First-principles data

We ran HSE06 at r²SCAN's lattice on an O–Pt defect pair (O_{i}–Pt_{Si}) in Si (charge 0, Cs symmetry, local vibrational mode: the 2nd highest of 2, mostly of atoms other than the defect's O) and found that its harmonic vibrational frequency (64-site supercell, single k-point) is 601 cm^-1.
When the band of the O-H stretch of hydrogen-bonded OH bonded to Hf and Si (one mode per cell) at the reacting site after the step O-H* + HfBr4 → O-HfBr3* + HBr on (101)-oriented alpha-cristobalite SiO2 with 4.9 Q3 Si-OH surface sites per nm² (1.6 nm² cell) is calculated with PBEsol (remark: such values missed their lab check in r2SCAN+rVV10; the product may have lower forms), the harmonic normal-mode frequency is 3237 cm^-1.
When a C–Al defect pair (C_{i}–Al_{Si}) in 4H-SiC (4H polytype, charge 0, Cs symmetry, local vibrational mode: the highest of 2, mainly a stretch of C-C) is calculated with r2SCAN, the mode frequency (harmonic) is 1802 cm^-1, the vibrational frequency in the harmonic approximation with the defect's C labelled as ¹³C rather than ¹²C is 1768 cm^-1 and the wavenumber ν̃ in the harmonic approximation (C-13 replacing one C-12 atom 1.29 Å away from the defect's C) is 1768 cm^-1.
When a Sr–C defect pair (Sr_{Hf}–C_{O}) in baddeleyite-type HfO2 (charge -1, at a 3-fold site of O, C1 symmetry, local vibrational mode: the only one, mainly a stretch of O-C) is calculated with r2SCAN (remark: its lab check passed, but had no case like this), the mode frequency (harmonic) is 873 cm^-1, the vibrational frequency in the harmonic approximation with the defect's C labelled as ¹³C rather than ¹²C is 849 cm^-1 and the harmonic wavenumber after ¹⁶O → ¹⁸O isotopic substitution of one oxygen atom 1.48 Å from the defect's carbon is 863 cm^-1.
We ran r2SCAN on an O–C defect pair (O_{i}–C_{Al}) in sapphire (Al2O3) (charge +2, C1 symmetry, local vibrational mode: the 3rd highest of 5, shared by the defect's O and C) (remark: its lab check passed, but had no case like this) and found that its mode frequency (harmonic) is 1025 cm^-1, its vibrational frequency in the harmonic approximation with the defect's C labelled as ¹³C rather than ¹²C is 1004 cm^-1 and its harmonic frequency ω with the defect oxygen atom labeled as ¹⁸O instead of ¹⁶O is 1017 cm^-1.
We ran r²SCAN+rVV10 on the band of the rock of NH2 bonded to Si (one mode per cell) at the reacting site before the step N-HfCl3* + NH3 → N-HfCl2(NH2)* + HCl (earlier: HfCl4 binds at N-H and loses Cl as HCl) on β-Si3N4(0001) with 6.0 NH2/nm² and 6.0 NH/nm² (1.5 nm² cell) (remark: such values missed their lab check in r2SCAN+rVV10; less sure, as it couples to atoms that were held) and found that its harmonic normal-mode frequency is 811 cm^-1 and its vibrational wavenumber in the harmonic approximation with hydrogen exchanged for deuterium is 690 cm^-1.
When a S–Be defect pair (S_{O}–Be_{Ga}) in beta-Ga2O3 (charge +3, at a 6-fold site of Ga and a 4-fold site of O, C1 but nearly Cs symmetry, local vibrational mode: the 2nd highest of 3, an asymmetric O-S-O stretch) is calculated with RPBE at r²SCAN's lattice (remark: its lab check passed, but had no case like this; the structure may be metastable in r2SCAN), the mode frequency (harmonic) is 865 cm^-1.
We ran RPBE at r²SCAN's lattice on Si on Ga's site next to interstitial H in wurtzite GaN in P63mc (charge 0, Cs symmetry, local vibrational mode: the highest of 11, mainly a stretch of Si-H) and found that its mode frequency (harmonic) is 1734 cm^-1.